Computed values

We ran r2SCAN on La2NaO3H [Immm] and found that its density is 6.023 g cm⁻³, its ⟨d_NN⟩ is 2.116 Å, its unit cell dimension a is 3.709 Å, its lattice constant b is 4.092 Å, its c-axis lattice parameter is 12.71 Å and its mean Na-site bond distance (CN = 4) is 1.950 Å.
We ran r2SCAN on Al4B3Sb3As4 [R3m] and found that its density is 4.492 g cm⁻³, its ⟨d_NN⟩ is 2.282 Å, its unit cell dimension a is 3.889 Å, its c-axis lattice parameter is 68.19 Å and its mean Sb-site bond distance (CN = 4) is 2.486 Å.
When PbSrH6 [R-3] is calculated with r2SCAN, the density is 5.254 g cm⁻³, the ⟨d_NN⟩ is 2.024 Å, the unit cell dimension a is 6.986 Å, the c-axis lattice parameter is 6.750 Å and the avg. 1NN shell distance (H site) is 1.945 Å.
When BiCu2LaO2Te2 [Cmm2] (ordered, space group Cmm2) is calculated with r2SCAN, the density is 7.898 g cm⁻³, the ⟨d_NN⟩ is 2.490 Å, the unit cell dimension a is 5.802 Å, the lattice constant b is 17.44 Å and the c-axis lattice parameter is 9.504 Å.
We ran r2SCAN on PtPd4Zn5 [P4/mmm] and found that its density is 11.23 g cm⁻³, its ⟨d_NN⟩ is 2.631 Å, its unit cell dimension a is 3.092 Å, its c-axis lattice parameter is 14.66 Å and its mean Pt-site bond distance (CN = 8) is 2.636 Å.
We ran r2SCAN on Ga5BP4Sb2 [P3m1] and found that its density is 4.689 g cm⁻³, its ⟨d_NN⟩ is 2.361 Å, its unit cell dimension a is 3.901 Å, its c-axis lattice parameter is 19.53 Å and its mean B-site bond distance (CN = 4) is 2.311 Å.
When Ga3AlN2As2 [P3m1] is calculated with r2SCAN, the density is 5.258 g cm⁻³, the ⟨d_NN⟩ is 2.111 Å, the unit cell dimension a is 3.579 Å and the c-axis lattice parameter is 11.79 Å.
When SnMnMg [P4/nmm] (antiferromagnetic order between adjacent (110) planes) is calculated with PBEsol, the density is 5.634 g cm⁻³ and the ⟨d_NN⟩ is 2.771 Å.
When ScGaO3 [R3m] is calculated with r2SCAN, the density is 4.638 g cm⁻³, the ⟨d_NN⟩ is 2.030 Å, the unit cell dimension a is 3.306 Å, the c-axis lattice parameter is 18.46 Å and the mean Sc-site bond distance (CN = 4) is 1.962 Å.
We ran r2SCAN on NbAs2 (niobium diarsenide) [Pa-3] and found that its density is 6.283 g cm⁻³, its ⟨d_NN⟩ is 2.569 Å, its unit cell dimension a is 6.355 Å and its minimum Nb–neighbor distance d_min is 2.657 Å. As measured, NbAs2 (monoclinic, C2/m) has a density of 7.41 g/cm³.
We ran PBEsol on Cu2CoMo [P4/mmm] and found that its density is 9.608 g cm⁻³, its ⟨d_NN⟩ is 2.433 Å, its unit cell dimension a is 3.441 Å, its c-axis lattice parameter is 4.116 Å and its mean Cu-site bond distance (CN = 12) is 2.599 Å.
When AgPbTeF [P4/nmm] is calculated with PBEsol, the density is 8.812 g cm⁻³, the ⟨d_NN⟩ is 2.713 Å, the unit cell dimension a is 4.219 Å, the c-axis lattice parameter is 9.777 Å and the mean Pb-site bond distance (CN = 4) is 2.559 Å.
We ran r2SCAN+rVV10 on ordered SnS0.5Se0.5 [Pmn21] and found that its density is 5.577 g cm⁻³, its ⟨d_NN⟩ is 2.690 Å, its unit cell dimension a is 4.040 Å, its lattice constant b is 11.35 Å, its c-axis lattice parameter is 4.525 Å and its mean Sn-site bond distance (CN = 3) is 2.706 Å.
We ran PBEsol on ScYSb [I4/mmm] and found that its density is 5.700 g cm⁻³, its ⟨d_NN⟩ is 3.049 Å, its unit cell dimension a is 4.294 Å, its c-axis lattice parameter is 16.16 Å and its mean Y-site bond distance (CN = 13) is 3.486 Å.
When Ti3Se4Te2 [P-6m2] is calculated with r2SCAN+D3(BJ), the density is 5.384 g cm⁻³, the ⟨d_NN⟩ is 2.641 Å, the unit cell dimension a is 3.556 Å, the c-axis lattice parameter is 20.13 Å and the mean Ti-site bond distance (CN = 6) is 2.643 Å.
We ran PBEsol on parascandolaite (potassium trifluoromagnesate) and found that its density is 3.143 g cm⁻³, its ⟨d_NN⟩ is 2.161 Å, its unit cell dimension a is 3.992 Å and its mean Mg-site bond distance (CN = 6) is 1.996 Å. In the lab, it shows a density of 3.2 g/cm³ and a = 3.98 Å (perovskite).